Compound  Symmetry  Case  Functional  Remark  Result
(0001) face of β-Si3N4 bearing 6.0 NH2 and 6.0 NH per 100 Å²  -  reaction N-Ta(NH2)(NMe2)3* + NH3 → N-Ta(NH2)2(NMe2)2* + HNMe2 (co-reactant's ligand exchange; following N-H* + Ta(NMe2)5 → N-Ta(NMe2)4* + HNMe2 and then N-Ta(NMe2)4* + NH3 → N-Ta(NH2)(NMe2)3* + HNMe2; the grafted Ta is bonded to one NH of the surface), simulation box cross-sectional area: 1.50 nm2  transition-state theory on HSE06-D3(BJ)//r2SCAN+rVV10  r2SCAN+rVV10 missed its lab check on barriers  log10 of the reaction rate per free site (s⁻¹) from the gas phase at 1 Torr and 100 °C -3.8; log10 of the reaction rate per free site (s⁻¹) from the gas phase at 1 Torr and 200 °C -2.6; log10 of the reaction rate per free site (s⁻¹) from the gas phase at 1 Torr and 300 °C -1.8; log10 of the reaction rate per free site (s⁻¹) from the gas phase at 1 Torr and 400 °C -1.3; lg(k/s⁻¹) for passage over the barrier from the adsorbed state at 100 °C 3.3; lg(k/s⁻¹) for passage over the barrier from the adsorbed state at 200 °C 5.3
amorphous InGaZnO4 surface carrying 6.9 × 10¹⁴ OH/cm²  -  band of the O-H stretch of OH bonded to Al and In (one mode per cell) at the reacting site after the step O-H* + O-AlCl2* → (O)2AlCl* + HCl (earlier: AlCl3 monomer binds at O-H and loses Cl as HCl), computational cell 1.2 nm² in area  PBEsol  not checked against measurements; one small patch, and a learned potential made the glass; other bonds also changed, which the equation doesn't show; the product may have lower forms; rough, from few k-points  IIR per cell (in-plane, x + y) 96 km/mol
thermal ALD of CuAl2 on Al/Cu-terminated θ-CuAl2(101) from Cu(dmap)2, then AlH(CH3)2  -  doses: 10 Pa for 2 s then 100 Pa for 10 s, with 5 s purges, dmap: 1-dimethylamino-2-propoxide  a mean-field microkinetic model on RPBE//rev-vdW-DF2 (worse than guessing on published processes)  this model missed its lab check; the precursor already loosens a ligand as it lands; the model has no sink for the precursor's carbon, so any that stays limits growth; saturation is unsure, as dense layers rebuild the surface; the cycles deposit an excess of the co-reactant's metal, off the film's composition, with solid Al2O3 favoured; the co-reactant alone keeps depositing its own metal; not yet steady  net Al deposition per ALD cycle at 300 °C 310 atoms/nm²; net Cu deposition per ALD cycle at 300 °C 1.2 atoms/nm²; net Al deposition per ALD cycle at 400 °C 1800 atoms/nm²; net Cu deposition per ALD cycle at 400 °C 1.3 atoms/nm²
regular Al–O bond near the Al2SiO5/GaN(0001) interface  -  1.1 Å into the amorphous Al2SiO5 from interface 2, the N face, (000-1), of GaN against Al2SiO5, total charge 0, reaction: Al-O + H2 → Al-H + H-O  HISS  one path at one site in one model; the bonds that change differ from those named; not checked against measurements  EIS relative to neutral site + H2(g) 1.43 eV; ETS − E(site⁰) − E(H2, gas) 2.79 eV
P replacing In near the interface of Al2O3 on In-terminated InP(001)  -  0.4 Å from interface 1 toward the InP bulk, top cation-terminated (001) InP/Al2O3 boundary, bonds to 3 O + 2 P  r2SCAN  one site in one model; a charge may be bound only by the small cell; the same calculation in HSE06 missed its lab check  spacing of the (q/q−1) and (q+1/q) charge transition levels, U_eff = ε(q/q−1) − ε(q+1/q), at q = 0 1.21 eV; spacing of the (q/q−1) and (q+1/q) charge transition levels, U_eff = ε(q/q−1) − ε(q+1/q), at q = -1 -0.32 eV
C  Fd-3m  Al on C's site next to Mg on C's site, charge 0, spin 1/2, about Cs symmetry, nucleus: C with 4 C at 1.50 to 1.56 Å, 1.5 Å from the atom with the most spin, mean of 2 alike  r2SCAN on HSE06 geometries  in a test radical the isotropic part was over 25% off the all-electron value  A_iso(¹³C) -5.37 MHz; b(¹³C) (where A∥ = a + 2b) 1.53 MHz
Ni3Si  Pm-3m  manganese interstitial migration  PBEsol on r2SCAN geometries  not checked against measurements  migration energy in the (100) plane 0.67 eV; migration barrier in all three dimensions 1.34 eV; highest saddle-point energy along the Mn diffusion path relative to bulk Mn 4.74 eV; energy of the true interstitial relative to the lowest-energy configuration, in which it occupies a host site 0.54 eV; interstitial migration energy Em along a path that never takes a substitutional site 1.02 eV
amorphous indium gallium zinc oxide with an atomic ratio of In:Ga:Zn = 10:1:1  -  In atom (bonded to 5 O; 3.03 Å from the defect) at an O vacancy with one H 2.5 Å away (charge -1; as H on metal; the missing O was bonded to 3 In and 1 Ga; the metals nearest to the vacant site are Ga at 1.6 Å, In at 2.1 Å, In at 2.2 Å, In at 2.4 Å and In at 3.6 Å)  r2SCAN  not checked against measurements; a learned potential made the glass; the structure isn't a minimum in HSE06; metals trap two of the electrons, and in HSE06 such forms are almost never as stable as charge +1; without the cell's charged background, about 0.2 eV higher per unit of positive charge; with the core hole its sign may differ  In 1s binding energy shift in the initial-state approximation, relative to the In mean in the pristine film -0.36 eV; initial-state In 1s core-level shift (CLS) from the same atom's binding energy in the pristine structure -0.03 eV
ScAl  Pm-3m  Li on Al's site  RPBE on r2SCAN geometries  not checked against measurements  solution energy of Li relative to bulk Li and bulk Al 0.41 eV
aqueous [Ce(C2H6O2)(H2O)6]³⁺  -  distorted square antiprismatic, doublet, ligand bound by 2 alcohol OH, protonated at coordinated alcohol O ×2; ligand, in any protonation state: ethylene glycol  ωB97M-V/SMD//B3LYP-D4 with no outer waters  -  Ce IAO atomic charge 1.58 e; intrinsic atomic orbital charge on the ethylene glycol ligand 0.35 e; mean IAO charge of the aqua ligands 0.18 e; partial charge on the most positive H atom from intrinsic atomic orbital analysis 0.433 e; atomic spin population of cerium 1.00
pristine platinum (111) substrate  -  surface Pt atom (bonded to 9 Pt, and to C of the adsorbate; 0.2 Å above the adsorbate-free surface's top heavy atom; one of 2 alike) beside the adsorbed product of the step Et* → CH2=CH2* + H* (earlier: Et is adsorbed alone), adsorbed at an areal density of 0.94/nm²  RPBE ΔSCF on r2SCAN+rVV10 geometries  the program warned about the relaxation's electronic state; the product may have lower forms  Pt 4f7/2 BE (vs. EF, one-point calibration to experiment) 71.33 eV; binding energy offset of the platinum 4f7/2 photoemission peak from the substrate's own peak 0.27 eV
amorphous In-Ga-Zn oxide (In:Ga:Zn = 5:1:3)  -  Zn atom (bonded to 5 O; 3.35 Å from the defect) at interstitial H (charge -1; as H on metal; nearest metals Zn at 1.7 Å, In at 1.9 Å, Zn at 2.5 Å, Ga at 2.9 Å and In at 3.2 Å)  HSE06 on r2SCAN geometries  such values missed their lab check; a learned potential made the glass; usually not the lowest form at this charge  ⁶⁷Zn quadrupolar coupling constant C_Q 15.5 MHz
HfO2 + 3.12 at.% Al + 3.12 at.% P (cation basis), orthorhombic Pbca, antipolar  -  0 GPa, Hf30AlPO64 quasirandom supercell, single configuration  HSE06 on r2SCAN+rVV10 geometries  not checked against measurements  computed energy band gap (counting any defect levels) 5.8 eV
α-Al2O3  -  carbon–vacancy complex (C_Al–Va_Al), charge +2, C1 but nearly C3 symmetry, local vibrational mode: the 3rd highest of 3, mostly of atoms other than the defect's C  RPBE at r2SCAN's lattice  its lab check passed, but had no case like this; the ground state's spin is unsure  ω_harm 1078 1/cm
the reaction HI* → H* + I* on Ru(0001) precovered with 1.3 PhEt per nm²  -  1.59 nm² cell, PhEt: ethylbenzene  r2SCAN+rVV10//rev-vdW-DF2  the same calculation in rev-vdW-DF2 missed its lab check on clean surfaces' barriers; the clean surface's value is doubtful; the clean surface's cell may differ in width  TS energy shift, covered minus clean surface, gas-referenced 0.20 eV
Si3N4 on polar Al0.25Ga0.75N surfaces  -  Si atom (bonded to 4 N at 1.73 to 1.80 Å; 1.8 Å from the defect's centre; 1.2 Å into the amorphous Si3N4 from the interface at the N face (000-1) of Al0.25Ga0.75N) at an N dangling bond (backed by two Ga and one Al) (charge +1; 0.6 Å into the Al0.25Ga0.75N from the interface at the N face (000-1) of Al0.25Ga0.75N) in a stack  HSE06 ΔSCF  atoms' shifts narrowly missed their lab check; one small model of the interface; the defect has rebonded away from its first site; the frozen core made Si's shifts 12% too large in test molecules  change in the same atom's Si 2p binding energy on introducing the defect 0.72 eV
periclase (MgO)  -  scandium–vacancy complex (Sc_Mg–Va_Mg), charge +2, spin 3/2, about C2v symmetry, nucleus: Sc with 6 O at 2.05 to 2.17 Å, part of the defect, 3.57 Å from the atom with the most spin  HSE06  transition-metal guests' couplings missed their lab check  smallest-magnitude principal value of the ⁴⁵Sc hyperfine tensor 0.15 MHz; intermediate-magnitude principal value of the ⁴⁵Sc hyperfine tensor -0.29 MHz; ⁴⁵Sc A-tensor principal component of largest magnitude -0.39 MHz; ⁴⁵Sc hyperfine A_iso (core-polarization term) 0.08 MHz
cubic Y2O3  Ia-3  Ge on Y's site next to Hf on Y's site, in its lowest form at each charge  HSE06  not checked against measurements  trace of the relaxation volume tensor for q = -2, EF at the VBM 5.1 Å^3; relaxation volume (charge state -2, electron reservoir at the CBM) -4.1 Å^3; biaxial strain coefficient of the defect formation energy ((001) plane, tensile positive), lowest value over all orientations, charge state -2, Fermi energy at the valence-band edge -113 meV/%; upper bound over defect orientations of the formation energy change per unit tensile biaxial strain in the (001) plane, charge -2, Fermi level at VBM -4 meV/%; strain sensitivity of the defect formation energy under [110] uniaxial tensile stress, signed minimum over orientations (q = -2, Fermi level at VBM) -56 meV/%; maximum strain derivative of the defect formation energy over orientations, uniaxial tension along [110], charge state -2, Fermi level at the VBM 48 meV/%
Co  Fm-3m  close-packed step with a triangular microfacet (type B) between (111) terraces, no reconstruction, monolayer-high, from the (221) vicinal surface with 7.1 Å wide terraces  LDA on rescaled PBEsol geometries  the same calculation in r2SCAN+rVV10 missed its lab check  ledge formation energy per edge repeat unit 494 meV; step energy per unit length 204.0 meV/Å
amorphous indium-zinc oxide (2:1 In:Zn)  -  O atom (bonded to 3 In and 1 Zn at 1.97 to 2.25 Å), pristine, quenched model 6  r2SCAN with semicore states  such values missed their lab check; a learned potential made the glass  electric quadrupole coupling constant C_Q of the O-17 nucleus 2.13 MHz
zinc-blende GaP  -  silicon–vacancy complex (Si_Ga–Va_Ga), charge -2, Cs symmetry, local vibrational mode: the 3rd highest of 4  r2SCAN  -  ω_harm 433 1/cm; ω_harm (64-site cell, 1 k-point) 431 1/cm; harmonic frequency with the defect's ²⁸Si replaced by ³⁰Si 426 1/cm
wurtzite AlN  P63mc  lithium–sulfur complex (Li_Al–S_N), charge +1, spin 1, about Cs symmetry, nucleus: Al with 4 N at 1.87 to 1.89 Å, 1.89 Å from the atom with the most spin, mean of 4 alike  PBEsol on HSE06 geometries  the isotropic part lacks core polarization  a_iso(²⁷Al) -10.8 MHz; ²⁷Al anisotropic hyperfine constant b (A∥ = a + 2b) 0.35 MHz
solution-phase reaction HOCl + SiH2(OH)(SbH2) → HCl + SiH2(OH)(OSbH2) (solvent: water)  -  purely implicit solvation in pure water, undissociated molecules at 1 M  ωB97M-V/C-PCM//B3LYP-D4  checked against only a few measurements  Gibbs free energy of reaction at 25 °C -333.2 kJ/mol
an O vacancy holding one H in amorphous Ga-Sn oxide (Ga:Sn = 1:1)  -  -  HSE06  a learned potential made the glass; not checked against measurements; leaves out levels buried in the valence band; some of its traps are shallow in r2SCAN, and may ionise in a larger cell  σ(occupied KS defect level) over sites, q = -1 0.35 eV
an extra Rh atom in amorphous SnO2  -  charge +3, mean over cells' lowest sites  r2SCAN  a learned potential made the glass; charge or spin leaves the guest in some cells  Bader charge on the Rh atom 1.48 e; net magnetic moment (spin) 1 μB
bare Si(111), with adatoms and rest atoms (2×2)  -  reacted acetylacetone (enol) (split into C5H7O2 (on Si) and H (on Si)), coverage 0.65 per nm²  r2SCAN on r2SCAN+rVV10 geometries  the real surface's full reconstruction is left out; other products may be lower  adsorbate-induced vacuum level shift relative to the adsorbate-free surface -1.22 eV
Er-doped polar orthorhombic Hf0.5Zr0.5O2 (Pca2₁) with Er on 6.25% of cation sites and charge-compensating vacancies on 1.56% of O sites  -  (001)-oriented film at 0% epitaxial strain, biaxial, one Hf15Zr15Er2O63 special quasirandom structure, uniform switching in which polar layers become spacers and vice versa  HSE06 on r2SCAN+rVV10 geometries  not checked against measurements  barrier height for polarization switching 47.2 meV per formula unit
monolayer MoS2, with one top S in 16 missing  -  etch step O2(g) → O (on 1 Mo and 1 S) + O (on 3 Mo) (O2 breaking its O-O bond), 1.40 nm² cell  r2SCAN+rVV10  its k-points omit Γ, so the gap may be too wide  slab valence band maximum (VBM) including surface states, relative to vacuum, before reaction -6.07 eV; E_LUMO (slab, before reaction, vs. vacuum) -4.85 eV
amorphous gallium-zinc oxide (1:2 Ga:Zn)  -  O atom (bonded to 2 Ga and 1 Zn; 2.89 Å from the defect) at interstitial H (charge -1; as a hydroxyl; nearest metals Ga at 2.4 Å, Zn at 2.5 Å, Zn at 2.5 Å, Zn at 2.7 Å and Zn at 2.7 Å)  HSE06 on r2SCAN geometries  such values missed their lab check; a learned potential made the glass; metals trap two of the electrons, and in HSE06 such forms are almost never as stable as charge +1; includes a lasting rearrangement of the glass  electric quadrupole coupling constant C_Q of the O-17 nucleus 2.66 MHz
an O vacancy with added N near the interface of amorphous SiO2 on amorphous InGaZnO4  -  6.3 Å into the amorphous InGaZnO4 from interface 2  r2SCAN  one site in one model; an unsure charge correction; a lower structure may be missing; includes a wider rearrangement of the stack; its depth differs with its charge; not checked against measurements  ΔE of the passivation reaction with N2 molecules as reference, EF = midgap of a-InGaZnO4 (ΔE < 0 exothermic) 1.93 eV; reaction energy for passivating the defect with NH3 and liberating 3/2 H2, Fermi level at the middle of the amorphous InGaZnO4 band gap (exothermic negative) 2.92 eV
MgZn3Se4  P-43m  C on Se's site, an ordered alloy  DD-RSH-CAM  a charge may not be stable; a further charge may be stable  highest thermodynamically stable charge state 4 e
amorphous In-Ga-Zn oxide (In:Ga:Zn = 1:4:1)  -  In atom (with a share of the trapped electrons; neighbours O at 2.07, 2.19, 2.24 and 2.32 Å; nearest metal Ga at 2.61 Å; 3.93 Å from the defect) at interstitial H (charge -1; as a hydroxyl; nearest metals Ga at 2.3 Å, Ga at 2.4 Å, Ga at 2.6 Å, Ga at 2.7 Å and Ga at 2.8 Å)  r2SCAN  not checked against measurements; a learned potential made the glass; metals trap two of the electrons, and in HSE06 such forms are almost never as stable as charge +1; includes a lasting rearrangement of the glass; without the cell's charged background, about 0.2 eV higher per unit of positive charge; with the core hole its sign may differ  In 1s binding energy shift in the initial-state approximation, relative to the In mean in the pristine film -0.09 eV; initial-state In 1s core-level shift (CLS) from the same atom's binding energy in the pristine structure -0.20 eV